DFT results

ωB97M-V//r2SCAN+rVV10 gives the reaction SiCl2(g) → SiCl2* (addition to dangling bonds; one Si atom bonds to the bare site) at a bare Si atom on 4H-polytype SiC(0001) otherwise covered by H (H on an adjacent Si, 0.98 nm² surface cell) (remark: not checked against measurements) a reaction energy (from the separated reactants to the product) of -1.48 eV.
RPBE//rev-vdW-DF2 gives the reaction RuCp(CO)* → Ru(Cp)* + CO* on Ru(10-15) (remark: this method puts whole depositions too far uphill) a reaction energy (each species adsorbed separately) of 0.06 eV.
r2SCAN+rVV10 gives the reaction [C4H3N]H* + Hf(NMe2)4 → [C4H3N]Hf(NMe2)3* + HNMe2 (Hf(NMe2)4 = tetrakis(dimethylamido)hafnium) at a full inhibitor layer of pyrrole (bound by pyrrole → C4H4N* + ½ H2; 4.7 per nm²) on W (110), bare (in-plane cell area 1.48 nm²) (remark: not checked against measurements) a reaction energy (from the separated reactants to the adsorbed products) of -0.60 eV and a reaction energy (from the separated reactants to the separated products) of 0.00 eV.
rev-vdW-DF2 gives the reaction HCO* → CH* + O* on Ni/Si-terminated NiSi(111) (remark: not checked against measurements) a reaction energy (each species adsorbed separately) of -0.97 eV.
rev-vdW-DF2//r2SCAN+rVV10 predicts that the etch step F2(g) → 2 F (together on 1 Hf) (F2 breaking its F-F bond) on clean a-HfO₂ (1.19 nm² slab cell) (remark: not checked against measurements; one patch of a glass that a learned potential made) has a reaction energy (from the separated reactants to the product) of -3.62 eV.
optB88-vdW//rev-vdW-DF2 predicts that the dissociation of adsorbed CH₃CH(CH₃)O into adsorbed CH₃C(CH₃)O and adsorbed H on the Si-terminated (021) surface of C49-TiSi₂ (indexed with a < c < b) (remark: not checked against measurements; the surface itself rearranges) has a reaction energy (each species adsorbed separately) of 0.53 eV.
r2SCAN+rVV10 gives the reaction Hf-O + H2O → Hf-OH + H-O of one molecule with one Hf-O bond in HfSiO₄ (amorphous) (attack on Hf bonded to 6 O, cleaving one 1.87 Å bond to O that bridges 2 Hf at 149°, site chosen for low product energy) (remark: this method missed its lab check on reaction energies; a learned potential made the glass; other bonds change too; the search is unsure in glasses with a metal; the molecule splits at another bond first; the attacked bond doesn't fully break) a reaction energy (from the free gas and the empty glass, negative if favourable) of -1.78 eV.
r2SCAN+rVV10 predicts that the reaction MoCl5 → MoCl4* + Cl* at a full inhibitor layer of ethanol (bound by EtOH + OH* → C2H5O* + H2O; 4.1 per nm²), less one molecule per cell, on amorphous TiO2 with 4.1 OH per nm² (1.46 nm² cell) (remark: not checked against measurements; one patch of a glass that a learned potential made) has a reaction energy (from the separated reactants to the adsorbed products) of -2.08 eV.
r2SCAN+rVV10//rev-vdW-DF2 predicts that the fragmentation of adsorbed SiF₃CH₃ into CH₃ and SiF₃ adspecies on Si-terminated t-WSi₂(112) (remark: not checked against measurements) has a reaction energy (each species adsorbed separately) of -1.05 eV.
r2SCAN+rVV10//rev-vdW-DF2 gives the reaction CCCCC* → CCCC* + C* on Ni-terminated δ-Ni2Si(100) (axes b < a < c) (remark: not checked against measurements) a reaction energy (each species adsorbed separately) of 0.45 eV.
optB88-vdW//r2SCAN+rVV10 gives the reaction Ru(C6H6)(chd) → C12H13Ru* + H* (by C-H scission; Ru(C6H6)(chd) = (benzene)(1,3-cyclohexadiene)ruthenium) on Co (0001), bare (in-plane cell area 0.84 nm²) (remark: not checked against measurements) a reaction energy (from the separated reactants to the adsorbed products) of -1.18 eV.
rev-vdW-DF2 predicts that the reaction NH* + O* → OH* + N* on Si-terminated Mo3Si(110) (remark: not checked against measurements) has a reaction energy (each species adsorbed separately) of 0.72 eV.
r2SCAN+rVV10//rev-vdW-DF2 gives the reaction Al(CH3CH(CH2)CH3)(acac)* → Al(acac)* + CH3CH(CH2)CH3* on Al-terminated θ-CuAl2(001) (acac: acetylacetonate) (remark: this method puts whole depositions too far uphill; the surface itself rearranges) a reaction energy (each species adsorbed separately) of 0.94 eV.
rev-vdW-DF2//r2SCAN+rVV10 predicts that the reaction H* + H* → H2(g) (recombinative desorption) at the two atoms of one dimer (Ge-H and Ge-H) on otherwise clean Si0.5Ge0.5(001)-2×1, strained to the lattice of Si (−2.0%) (2.36 nm² cell) (remark: not checked against measurements; one random arrangement of the alloy; other bonds change too; the surface rearranged as it relaxed) has a reaction energy (to the separated products) of 0.81 eV, a reaction energy (to the adsorbed products, before desorption) of 0.75 eV and a desorption energy of the gaseous product of 0.06 eV.
rev-vdW-DF2 gives the decomposition of surface-bound AlCl₃ to surface-bound AlCl₂ and chlorine adatom on Rh(111) (remark: this method puts whole depositions too far uphill) a reaction energy (each species adsorbed separately) of -0.25 eV.
r2SCAN+rVV10//rev-vdW-DF2 gives the reaction H2* → 2 H* on Si-terminated CoSi2(111) precovered with 16.1 Si per nm² (slab cell with a surface area of 1.12 nm²) (remark: not checked against measurements) a reaction energy (each species adsorbed separately) of -1.01 eV.
r2SCAN+rVV10//rev-vdW-DF2 gives the reaction RuH2(PF3)2* → RuH2(PF3)* + PF3* on Ru/Si-terminated CsCl-type RuSi(110) (remark: this method puts whole depositions too far uphill) a reaction energy (each species adsorbed separately) of 0.01 eV.
optB88-vdW//rev-vdW-DF2 gives O-precovered Ir(111) (9.7 × 10¹⁴ O cm⁻²): O₂* → 2 O* (slab cell with a surface area of 1.03 nm²) (remark: not checked against measurements; the layer rearranges into a higher form than its reference, and a lower one may exist; the search may have missed a lower arrangement of the layer) a reaction energy (each species adsorbed separately) of -1.10 eV.
rev-vdW-DF2 predicts that the reaction Al(CH3)3* + RuF5* → Al(CH3)3F* + RuF4* on Al-terminated RuAl(100) (remark: this method puts whole depositions too far uphill) has a reaction energy (each species adsorbed separately) of -2.02 eV.
r2SCAN+rVV10 gives the etch step (*Ge)(*GeH)2GeH + HCl(g) → (*Ge)(*GeH)2GeCl + H2(g) (HCl replacing H) on H/Ge(110) at a coverage of one H on every top-layer Ge atom (A_cell = 1.36 nm²) (remark: not checked against measurements; a state may be no true minimum) a reaction energy (from the separated reactants to the adsorbed products, before desorption) of -0.75 eV and a desorption energy of the gaseous product of 0.02 eV.
rev-vdW-DF2//r2SCAN+rVV10 gives the etch step *ReCl4 + *Cl → ReCl5(g) (the Re is an adatom, and takes Cl from the terrace) on Re(0001) bearing 3.8 terrace Cl per nm² (1.05 nm² slab cell) (remark: not checked against measurements) a reaction energy (to the adsorbed products, before desorption) of 0.40 eV.
r2SCAN+rVV10//rev-vdW-DF2 gives the reaction Ta((CH3)3CN)* → Ta(CH3C(CH2)(CH3)N)* + H* on Si-terminated TaSi2(10-12) (remark: this method puts whole depositions too far uphill) a reaction energy (each species adsorbed separately) of -0.05 eV.
ωB97M-V//r2SCAN+rVV10 gives the reaction O-[C4H12NSi]* + HfCp2Cl2 → O-Hf(C5H5)2Cl* + [C4H12NSi]Cl (HfCp2Cl2 = dichlorobis(cyclopentadienyl)hafnium) at a full inhibitor layer of bis(dimethylamino)dimethylsilane (bound by SiMe2(NMe2)2 + H* → SiC4H12N* + C2H7N; 2.1 per nm²) on amorphous SiO₂ with 4.1×10¹⁴ OH/cm² (in-plane cell area 1.45 nm²) (remark: not checked against measurements; one patch of a glass that a learned potential made; the slab has a lower form) a reaction energy (from the separated reactants to the adsorbed products) of 0.74 eV and a reaction energy (from the separated reactants to the separated products) of 0.28 eV.
rev-vdW-DF2 gives splitting of CCCCC* into CCC* and C2* on Al-terminated γ-TiAl(110) (remark: not checked against measurements) a reaction energy (each species adsorbed separately) of 0.17 eV.